We ran ωB97X-D3(BJ) on gaseous YCp2(SiH3)⁺ (doublet, rearranged, cation of: bis(cyclopentadienyl)(silyl)yttrium) and found that its vibrational zero-point energy is 5.270 eV.

We ran ωB97X-D3(BJ) on gaseous Hf(OMe)3(OSiMe3)⁺ (doublet, cation of: trimethoxo(trimethylsiloxo)hafnium) and found that its vibrational zero-point energy is 6.498 eV.

When gaseous Co(MeCp)(C4H6) (name: (butadiene)(methylcyclopentadienyl)cobalt) is calculated with ωB97X-D3(BJ), the vibrational zero-point energy is 5.523 eV.

We ran ωB97X-D3(BJ) on gaseous YCl2(OtBu)⁻ (doublet, anion of: (tert-butoxo)dichloroyttrium) and found that its vibrational zero-point energy is 3.462 eV.

We ran ωB97X-D3(BJ) on gaseous TiCl3(hfac) (name: trichloro(hexafluoroacetylacetonato)titanium) and found that its vibrational zero-point energy is 1.979 eV.

When gaseous Ni(OH)(hfac)⁻ (doublet, anion of: (hexafluoroacetylacetonato)(hydroxo)nickel) is calculated with ωB97X-D3(BJ), the vibrational zero-point energy is 2.147 eV.